{"formula": "GaP doped to 10^19.6 cm⁻³ with beryllium and grown at 1000 °C with the anion chemical potential a fraction 0.69 of the way from the anion-poor to the anion-rich limit", "xc": "VASP (PBEsol)", "log10 of the holes per cm³": 19.60, "acceptor level [eV]": 0.0392, "log10 of the compensating charge per cm³": 15.84, "supersaturation [eV]": -0.303}
{"formula": "Na3TaCl2F6", "sg": "P21", "xc": "r2SCAN+rVV10", "magnetic moment [μB per atom]": 0.00}
{"formula": "Cs2PdBr4 (cesium tetrabromopalladate(II))", "sg": "P4/mmm", "xc": "DFT-HSE06", "calculated band gap [eV]": 2.82}
{"formula": "Zr2Pb2C", "sg": "P-3m1", "xc": "DFT-r2SCAN", "remark": "the magnetic order is undecided", "magnetic moment [μB per atom]": 0.06}
{"formula": "KNaRu3As3", "sg": "P4mm", "xc": "DFT-PBEsol", "formation energy [eV per atom]": -0.35}
{"formula": "SmNiGe", "sg": "P4/nmm", "xc": "DFT-r2SCAN", "formation energy [eV per atom]": -0.76}
{"formula": "SrMgP2O7 (strontium magnesium pyrophosphate)", "sg": "P2_1", "xc": "r2SCAN+rVV10", "density [g/cm³]": 3.43, "cohesive energy [eV/atom]": 5.71}
{"formula": "fourfold vacancy beside Al in HfO2 at Δμ(O) = −2 eV", "xc": "DFT-HSE06", "depth of the first electron [eV]": 1.69, "relaxation energy of the first electron [eV]": 1.42, "optical depth of the first electron [eV]": 3.11}
{"formula": "Pt9Au3Cd4", "sg": "Pm", "xc": "DFT-PBE", "formation energy [eV per atom]": -0.15}
{"formula": "Re47Sn", "sg": "P-62m", "xc": "DFT-PBEsol", "formation energy [eV per atom]": 0.03}
{"formula": "Ca5Pd2", "sg": "C2/c", "case": "H interstitial defect", "xc": "DFT-r2SCAN", "binding energy of one added H atom [eV]": 0.72, "volume that one added H atom takes up [Å³]": -8.1, "change of the cell's net moment with one H atom added [μB]": 0.00}
{"formula": "YGaF6", "sg": "R-3", "xc": "r2SCAN+rVV10, averaged at 300 K", "mean hole mass [mₑ]": 10.20}